DFT results

thiospinel CuZr<sub>2</sub>S<sub>4</sub>; r2SCAN; average vibrational frequency of the copper atoms: 132 cm-1; average vibrational frequency of the zirconium atoms: 145 cm-1; average vibrational frequency of the sulfur atoms: 263 cm-1